Simulation summary

HSE06@PBE gives a two-dimensional crystal of InSbSeTe2 (+6% biaxial strain in its plane) (remark: doubtful) an electron affinity of 5.15 eV. PBE predicts that a sheet of ScSbSeTe2 (remark: doubtful) has an electron affinity of 4.60 eV. HSE06 predicts that a two-dimensional crystal of CuBr has an electron affinity of 3.08 eV. HSE06 predicts that a sheet of WMoS4 (+0.75% biaxial strain in its plane) has an electron affinity of 4.14 eV. PBE gives a two-dimensional crystal of InGaSe3 (remark: doubtful) an electron affinity of 5.78 eV. PBE0@PBE gives a sheet of WO2 an electron affinity of 4.17 eV. PBE0@PBE predicts that a two-dimensional crystal of Hf2ZrSe6 has an electron affinity of 4.33 eV. MS2 gives a two-dimensional crystal of Zr2SSe3 (on the lattice of Sn2SSe3) (remark: doubtful) an electron affinity of 5.19 eV.